Simulation summary

compound & symmetry & method & PBEsol Reuss bulk modulus KR at 300 K [GPa] \\
\hline
Sc2WCoOs4B2 & P4/mbm & PBEsol, Reuss's bound at 300 K & 275.5 \\